Computed values

DFT (PBEsol) gives CuInSeS (Cc, monoclinic) an aggregate shear-wave velocity V$_{S}$ of 2.142 km s⁻¹ and an elastic Debye temperature θ$_{D}$ of 254.3 K.
SevenNet-0 (machine-learned potential) gives Ti6CuTeSe (P-6) an aggregate shear-wave velocity V$_{S}$ of 2.143 km s⁻¹ and an elastic Debye temperature θ$_{D}$ of 280.1 K.
DFT (PBEsol) gives FeRh4Si2 (R-3m) an aggregate shear-wave velocity V$_{S}$ of 3.168 km s⁻¹ and an elastic Debye temperature θ$_{D}$ of 444.3 K.
MACE-MPA-0 (machine-learned potential) gives Mg$_{2}$GaAl$_{2}$InO$_{8}$ (Cm, monoclinic) an aggregate shear-wave velocity V$_{S}$ of 4.184 km s⁻¹ and an elastic Debye temperature θ$_{D}$ of 629.3 K.
PET-OMat-S (machine-learned potential) gives intermetallic Ti$_{6}$CrMn$_{3}$Ir$_{2}$ (Amm2, orthorhombic) an aggregate shear-wave velocity V$_{S}$ of 2.969 km s⁻¹ and an elastic Debye temperature θ$_{D}$ of 410.3 K.
DFT (PBEsol) predicts that CoRh$_{2}$Se$_{3}$S (R$\bar{3}$m, rhombohedral) has an aggregate shear-wave velocity V$_{S}$ of 2.346 km s⁻¹ and an elastic Debye temperature θ$_{D}$ of 304.4 K.
DFT (PBEsol) predicts that Hf$_{2}$SnGeO$_{8}$ (I$\bar{4}$m2, tetragonal) has an aggregate shear-wave velocity V$_{S}$ of 2.917 km s⁻¹ and an elastic Debye temperature θ$_{D}$ of 424.6 K.
r2SCAN meta-GGA gives intermetallic Au$_{4}$In$_{4}$Sn$_{3}$Bi (Pm, monoclinic) an aggregate shear-wave velocity V$_{S}$ of 1.058 km s⁻¹ and an elastic Debye temperature θ$_{D}$ of 121.9 K.
PET-MAD-S 1.6+D3(BJ) (machine-learned potential) predicts that Cu$_{2}$Ga$_{6}$AsP$_{3}$Te$_{4}$ (Fmm2, orthorhombic) has an aggregate shear-wave velocity V$_{S}$ of 2.566 km s⁻¹ and an elastic Debye temperature θ$_{D}$ of 296.5 K.
SevenNet-0 (machine-learned potential) predicts that intermetallic BaCa$_{3}$Mg$_{4}$Bi$_{8}$ (I4mm, tetragonal) has an aggregate shear-wave velocity V$_{S}$ of 1.200 km s⁻¹ and an elastic Debye temperature θ$_{D}$ of 126.1 K.
r2SCAN meta-GGA predicts that intermetallic Mg$_{2}$Cd$_{4}$Y$_{3}$Ag$_{3}$ (Imm2, orthorhombic) has an aggregate shear-wave velocity V$_{S}$ of 1.915 km s⁻¹ and an elastic Debye temperature θ$_{D}$ of 229.6 K.
DFT (PBEsol) predicts that Al2SeSTe (Cc, #9) has an aggregate shear-wave velocity V$_{S}$ of 2.236 km s⁻¹ and an elastic Debye temperature θ$_{D}$ of 247.3 K.
PET-OMAD-S (machine-learned potential) predicts that Na$_{2}$CdBr$_{3}$Cl (Amm2, orthorhombic) has an aggregate shear-wave velocity V$_{S}$ of 1.535 km s⁻¹ and an elastic Debye temperature θ$_{D}$ of 166.7 K.
SevenNet-l3i5 (machine-learned potential) gives CaMgO4 (P21/c) an aggregate shear-wave velocity V$_{S}$ of 3.566 km s⁻¹ and an elastic Debye temperature θ$_{D}$ of 527.1 K.
PET-OMat-S+D3(BJ) (machine-learned potential) predicts that Cs$_{2}$HfBr$_{2}$Cl$_{3}$I (Fmm2, orthorhombic) has an aggregate shear-wave velocity V$_{S}$ of 1.158 km s⁻¹ and an elastic Debye temperature θ$_{D}$ of 116.8 K.
vdW-DF2 gives Ca3PBrCl2 (P4/mmm) an aggregate shear-wave velocity V$_{S}$ of 3.230 km s⁻¹ and an elastic Debye temperature θ$_{D}$ of 348.8 K.
HSE06 hybrid DFT predicts that Na$_{3}$LiMn$_{2}$Br$_{4}$Cl$_{4}$ (Pm, monoclinic) has an aggregate shear-wave velocity V$_{S}$ of 1.762 km s⁻¹ and an elastic Debye temperature θ$_{D}$ of 196.9 K.
PET-MAD-S 1.6 (machine-learned potential) predicts that yttrium scandium telluride (YSc$_{3}$Te$_{8}$) (C2, monoclinic) has an aggregate shear-wave velocity V$_{S}$ of 1.895 km s⁻¹ and an elastic Debye temperature θ$_{D}$ of 206.7 K.
PET-MAD-S 1.6 (machine-learned potential) predicts that Hf$_{3}$Cu$_{4}$SiGe (P$\bar{6}$, hexagonal) has an aggregate shear-wave velocity V$_{S}$ of 2.679 km s⁻¹ and an elastic Debye temperature θ$_{D}$ of 358.8 K.
DFT (PBEsol) predicts that intermetallic Ir$_{2}$Rh$_{3}$Pt$_{2}$ (C2/m, monoclinic) has an aggregate shear-wave velocity V$_{S}$ of 3.030 km s⁻¹ and an elastic Debye temperature θ$_{D}$ of 416.1 K.
DFT (PBEsol) predicts that indium tin molybdenum oxide (In$_{2}$SnMoO$_{8}$) (Cmmm, orthorhombic) has an aggregate shear-wave velocity V$_{S}$ of 3.321 km s⁻¹ and an elastic Debye temperature θ$_{D}$ of 479.0 K.
PET-OMat-S (machine-learned potential) predicts that Cd$_{2}$Zn$_{6}$SeS$_{5}$Te$_{2}$ (Cm, monoclinic) has an aggregate shear-wave velocity V$_{S}$ of 2.237 km s⁻¹ and an elastic Debye temperature θ$_{D}$ of 257.0 K.
PET-OMAD-S (machine-learned potential) gives intermetallic TiNb$_{3}$Mo$_{2}$Al$_{4}$ (P1, triclinic) an aggregate shear-wave velocity V$_{S}$ of 3.182 km s⁻¹ and an elastic Debye temperature θ$_{D}$ of 420.3 K.
r2SCAN meta-GGA gives TaNb5Se24I2 (Cccm) an aggregate shear-wave velocity V$_{S}$ of 1.120 km s⁻¹ and an elastic Debye temperature θ$_{D}$ of 122.7 K.